Relaxed structures from a DFT study of SiFI3 adsorbed on Si-terminated Mo5Si3(110)

They can include metastable forms and reference structures, such as a clean host or a free molecule. Learned potentials proposed many of the starting structures, and made any amorphous part.

A slab (FI3Mo30Si25), relaxed in rev-vdW-DF2 with the first 21 atoms held:
59
Lattice="10.0396 0 0 -0.743 10.012 0 0 0 25" pbc="T T F"
Si 9.141 0.834 6
Si 7.344 2.503 6
Si 5.547 4.172 6
Si 3.75 5.84 6
Si 1.953 7.509 6
Si 0.156 9.178 6
Mo 6.842 0.161 7.01
Mo 1.4 1.508 7.01
Mo 3.248 3.498 7.01
Mo 7.846 4.845 7.01
Mo -0.346 6.835 7.01
Mo 4.251 8.183 7.01
Si 4.121 0.834 7.129
Si 0.527 4.172 7.129
Si 6.973 7.509 7.129
Mo 8.93 2.409 8.058
Mo 5.758 2.597 8.058
Mo 5.335 5.746 8.058
Mo 2.164 5.935 8.058
Mo 1.741 9.083 8.058
Mo 8.61 9.272 8.058
Mo 5.005 0.013 9.413
Si 0.783 0.841 9.391
Si 7.465 0.841 9.376
Mo 3.232 1.66 9.445
Si 3.87 4.163 9.39
Si 7.22 4.17 9.377
Mo -0.362 4.997 9.405
Mo 7.853 6.691 9.427
Si 0.28 7.508 9.378
Si 3.621 7.51 9.376
Mo 6.089 8.33 9.428
Mo 1.411 3.352 9.459
Mo 8.959 2.41 10.735
Mo 5.738 2.601 10.741
Mo 5.345 5.756 10.723
Mo 2.166 5.906 10.736
Mo 1.734 9.103 10.739
Mo 8.598 9.264 10.72
Mo 6.828 0.151 11.718
Mo 7.848 4.855 11.724
Mo -0.352 6.833 11.728
Mo 4.259 8.198 11.718
Si 4.154 0.803 11.776
Mo 3.266 3.51 11.849
Si 0.457 4.236 11.78
Si 6.974 7.508 11.844
Mo 1.395 1.487 11.857
Si 7.352 2.503 12.741
Si 1.956 7.501 12.74
Si 9.095 0.799 12.772
Si 5.581 4.2 12.795
Si 3.786 5.889 12.772
Si 0.122 9.139 12.786
I 2.038 2.775 14.275
F 4.983 1.034 14.991
Si 3.672 1.372 15.853
I 1.884 9.261 16.51
I 4.369 2.807 17.725

A slab (FI3Mo30Si25), relaxed in rev-vdW-DF2 with the first 21 atoms held:
59
Lattice="10.0396 0 0 -0.743 10.012 0 0 0 25" pbc="T T F"
Si 9.141 0.834 6
Si 7.344 2.503 6
Si 5.547 4.172 6
Si 3.75 5.84 6
Si 1.953 7.509 6
Si 0.156 9.178 6
Mo 6.842 0.161 7.01
Mo 1.4 1.508 7.01
Mo 3.248 3.498 7.01
Mo 7.846 4.845 7.01
Mo -0.346 6.835 7.01
Mo 4.251 8.183 7.01
Si 4.121 0.834 7.129
Si 0.527 4.172 7.129
Si 6.973 7.509 7.129
Mo 8.93 2.409 8.058
Mo 5.758 2.597 8.058
Mo 5.335 5.746 8.058
Mo 2.164 5.935 8.058
Mo 1.741 9.083 8.058
Mo 8.61 9.272 8.058
Mo 5.003 0.016 9.425
Si 0.77 0.836 9.379
Si 7.471 0.833 9.378
Mo 3.239 1.655 9.426
Mo 1.412 3.35 9.409
Si 3.872 4.178 9.378
Si 7.229 4.178 9.394
Mo -0.363 4.997 9.439
Si 0.274 7.501 9.395
Si 3.626 7.507 9.379
Mo 6.081 8.334 9.403
Mo 7.855 6.687 9.456
Mo 8.925 2.429 10.741
Mo 5.751 2.588 10.722
Mo 5.364 5.745 10.74
Mo 2.145 5.938 10.741
Mo 1.752 9.095 10.726
Mo 8.61 9.243 10.736
Mo 6.833 0.158 11.725
Mo 1.415 1.528 11.723
Mo 3.228 3.486 11.72
Mo 4.254 8.193 11.725
Si 4.127 0.831 11.84
Si 0.547 4.153 11.762
Si 6.903 7.576 11.771
Mo 7.833 4.828 11.867
Mo -0.333 6.836 11.85
Si 9.145 0.827 12.743
Si 3.757 5.845 12.743
Si 7.324 2.465 12.787
Si 5.494 4.13 12.772
Si 1.982 7.535 12.793
Si 0.188 9.22 12.77
I 8.387 6.144 14.305
I 1.415 3.462 15.31
Si 9.39 4.502 16.151
I 7.622 2.907 16.774
F -0.343 5.45 17.412

A slab (FI3Mo30Si25), relaxed in rev-vdW-DF2 with the first 21 atoms held:
59
Lattice="10.0396 0 0 -0.743 10.012 0 0 0 25" pbc="T T F"
Si 9.141 0.834 6
Si 7.344 2.503 6
Si 5.547 4.172 6
Si 3.75 5.84 6
Si 1.953 7.509 6
Si 0.156 9.178 6
Mo 6.842 0.161 7.01
Mo 1.4 1.508 7.01
Mo 3.248 3.498 7.01
Mo 7.846 4.845 7.01
Mo -0.346 6.835 7.01
Mo 4.251 8.183 7.01
Si 4.121 0.834 7.129
Si 0.527 4.172 7.129
Si 6.973 7.509 7.129
Mo 8.93 2.409 8.058
Mo 5.758 2.597 8.058
Mo 5.335 5.746 8.058
Mo 2.164 5.935 8.058
Mo 1.741 9.083 8.058
Mo 8.61 9.272 8.058
Mo 5.006 0.014 9.413
Si 0.783 0.838 9.39
Si 7.467 0.839 9.376
Mo 3.232 1.66 9.444
Si 3.868 4.163 9.391
Si 7.221 4.171 9.378
Mo -0.362 4.997 9.405
Mo 7.853 6.692 9.427
Si 0.281 7.509 9.377
Si 3.619 7.512 9.376
Mo 6.088 8.329 9.428
Mo 1.41 3.351 9.459
Mo 8.959 2.409 10.736
Mo 5.738 2.603 10.739
Mo 5.342 5.757 10.72
Mo 2.165 5.905 10.735
Mo 1.736 9.103 10.741
Mo 8.6 9.262 10.723
Mo 6.828 0.152 11.718
Mo 7.848 4.852 11.728
Mo -0.355 6.832 11.724
Mo 4.26 8.198 11.718
Si 4.155 0.804 11.775
Mo 1.389 1.489 11.85
Si 0.458 4.237 11.78
Si 6.973 7.508 11.844
Mo 3.268 3.504 11.858
Si 7.352 2.5 12.74
Si 1.953 7.501 12.741
Si 9.096 0.795 12.772
Si 5.583 4.208 12.786
Si 3.781 5.889 12.772
Si 0.129 9.141 12.795
I 2.034 2.766 14.276
F 3.249 9.97 14.983
Si 3.556 1.238 15.847
I 5.596 2.437 16.506
I 2.183 0.43 17.721

A slab (FI3Mo30Si25), relaxed in rev-vdW-DF2 with the first 21 atoms held:
59
Lattice="10.0396 0 0 -0.743 10.012 0 0 0 25" pbc="T T F"
Si 9.141 0.834 6
Si 7.344 2.503 6
Si 5.547 4.172 6
Si 3.75 5.84 6
Si 1.953 7.509 6
Si 0.156 9.178 6
Mo 6.842 0.161 7.01
Mo 1.4 1.508 7.01
Mo 3.248 3.498 7.01
Mo 7.846 4.845 7.01
Mo -0.346 6.835 7.01
Mo 4.251 8.183 7.01
Si 4.121 0.834 7.129
Si 0.527 4.172 7.129
Si 6.973 7.509 7.129
Mo 8.93 2.409 8.058
Mo 5.758 2.597 8.058
Mo 5.335 5.746 8.058
Mo 2.164 5.935 8.058
Mo 1.741 9.083 8.058
Mo 8.61 9.272 8.058
Mo 5.006 0.013 9.409
Si 0.783 0.84 9.394
Si 7.466 0.84 9.378
Mo 3.231 1.66 9.439
Si 3.868 4.163 9.395
Si 7.22 4.17 9.379
Mo -0.364 4.997 9.403
Mo 7.854 6.691 9.425
Si 0.283 7.508 9.379
Si 3.621 7.511 9.379
Mo 6.09 8.33 9.426
Mo 1.409 3.35 9.455
Mo 8.958 2.408 10.74
Mo 5.739 2.601 10.741
Mo 5.346 5.758 10.726
Mo 2.164 5.906 10.736
Mo 1.737 9.103 10.741
Mo 8.602 9.262 10.722
Mo 6.822 0.148 11.721
Mo 7.848 4.855 11.726
Mo -0.355 6.833 11.725
Mo 4.267 8.203 11.723
Si 4.141 0.816 11.761
Si 0.458 4.239 11.772
Si 6.978 7.505 11.84
Mo 1.388 1.491 11.868
Mo 3.261 3.499 11.85
Si 7.351 2.507 12.743
Si 1.956 7.502 12.743
Si 9.088 0.793 12.772
Si 5.576 4.197 12.793
Si 3.782 5.883 12.77
Si 0.135 9.139 12.787
I 1.94 2.808 14.306
I 5.012 0.134 15.304
Si 2.945 1.165 16.15
I 0.44 9.574 16.771
F 3.248 2.112 17.413

A slab (FI3Mo30Si25), relaxed in rev-vdW-DF2 with the first 21 atoms held:
59
Lattice="10.0396 0 0 -0.743 10.012 0 0 0 25" pbc="T T F"
Si 9.141 0.834 6
Si 7.344 2.503 6
Si 5.547 4.172 6
Si 3.75 5.84 6
Si 1.953 7.509 6
Si 0.156 9.178 6
Mo 6.842 0.161 7.01
Mo 1.4 1.508 7.01
Mo 3.248 3.498 7.01
Mo 7.846 4.845 7.01
Mo -0.346 6.835 7.01
Mo 4.251 8.183 7.01
Si 4.121 0.834 7.129
Si 0.527 4.172 7.129
Si 6.973 7.509 7.129
Mo 8.93 2.409 8.058
Mo 5.758 2.597 8.058
Mo 5.335 5.746 8.058
Mo 2.164 5.935 8.058
Mo 1.741 9.083 8.058
Mo 8.61 9.272 8.058
Mo 5.003 0.016 9.425
Si 0.77 0.837 9.38
Si 7.472 0.833 9.379
Mo 3.239 1.654 9.426
Mo 1.413 3.35 9.408
Si 3.872 4.177 9.379
Si 7.229 4.177 9.395
Mo -0.363 4.997 9.437
Si 0.274 7.5 9.396
Si 3.626 7.507 9.379
Mo 6.082 8.334 9.403
Mo 7.855 6.687 9.455
Mo 8.926 2.428 10.741
Mo 5.751 2.587 10.724
Mo 5.364 5.745 10.74
Mo 2.146 5.938 10.741
Mo 1.751 9.096 10.727
Mo 8.61 9.242 10.736
Mo 6.832 0.156 11.725
Mo 1.419 1.53 11.727
Mo 3.226 3.483 11.723
Mo 4.254 8.193 11.726
Si 4.128 0.829 11.838
Si 0.544 4.156 11.755
Si 6.904 7.575 11.771
Mo 7.834 4.83 11.869
Mo -0.334 6.836 11.853
Si 9.142 0.825 12.741
Si 3.757 5.844 12.742
Si 7.325 2.465 12.787
Si 5.495 4.131 12.773
Si 1.982 7.534 12.793
Si 0.187 9.22 12.771
I 8.393 6.14 14.311
I 1.382 3.414 15.219
Si 9.401 4.484 16.15
I 7.607 2.922 16.794
F -0.289 5.42 17.41
